First-principles data

## Al2 Pd1 (Fm-3m), Mo_Al defect, 1 of 32 replaced
LDA results
remark: doubtful: it includes the strain energy of another functional's geometry
substitution energy: 2.8 eV

## ordered Zr₀.₅Ti₀.₅Pd (P4/mmm), (110) surface plane, 10.8 Å thick film
HSE06 results
density of states within about 0.2 eV of the Fermi level: 0.728 states/eV per atom

## double perovskite Ba₂InSbO₆
HSE06 results
calculated widest gap near the Fermi level: 2.556 eV
calculated gap between filled and empty levels: 2.556 eV

## Ag1 La1 Pt4 (F-43m), Cu_Pt defect, 1 of 16 replaced
PBEsol results
remark: doubtful
substitution energy: 0.5 eV

## Au1 Cl1 Rb2 (R-3m), (10-10) surface plane, 8.1 Å thick film
optB88-vdW results
remark: doubtful: it includes the strain energy of another functional's geometry
surface energy: 0.4 J/m2

## Al3 Ga2 Zr1 (C2/c), (001) surface plane, 15.6 Å thick film
r2SCAN results
density of states within about 0.2 eV of the Fermi level: 0.265 states/eV per atom

## Mn1 Se4 Yb2 (I4₁/amd), Bi_Mn defect, 1 of 4 replaced
PBEsol results
remark: doubtful
density of states within about 0.4 eV of the Fermi level: 2.647 states/eV per atom
spin polarisation near the Fermi level: 60.53 %
net spin moment of the cell: 8.176 μB

## ordered AgAl₀.₇₅In₀.₂₅Se₂ (C2)
PET-OMat-S (machine-learned potential) results
bulk modulus: 49 GPa

## Nb5 Pd1 V3 (Imm2)
BEEF-vdW results
density of states within about 0.4 eV of the Fermi level: 1.105 states/eV per atom
energy of mixing from Nb8Pd and V8Pd in the I4/mmm structure: 34.91 meV/atom

## Ir1 Pt2 Sn4 (R-3m)
PET-OMat-S (machine-learned potential) results
bulk modulus: 113 GPa

## CaPdTeO6 (P312)
HISS results
calculated band gap: 4.6 eV

## SrZn2Sn2 (P21/m), (100) surface, 4.7 Å film
r2SCAN+rVV10 results
surface energy: 0.8 J/m2

## SnGe2SiSe8 (P-4)
r2SCAN+D3(BJ) results
calculated widest gap near the Fermi level: 1.904 eV
calculated gap between filled and empty levels: 1.904 eV

## ordered FeGe₀.₅Si₀.₅ (P4/mmm)
PBEsol results
lattice constant a: 2.790 Å
lattice constant c: 5.615 Å
density: 8.070 g/cm³
mean distance to the nearest neighbour: 2.407 Å
shortest distance between two atoms: 2.392 Å

## Ag1 Sc2 Zn1 (P4/mmm), Ta_Sc defect, 1 of 16 replaced
HSE06 results
density of states within about 0.4 eV of the Fermi level: 0.568 states/eV per atom

## Al4 Ir1 Ni2 Ru1 (R-3m), Al_Ir (q = 0) defect, 32-atom supercell
HSE06 results
density of states within about 0.4 eV of the Fermi level: 0.377 states/eV per atom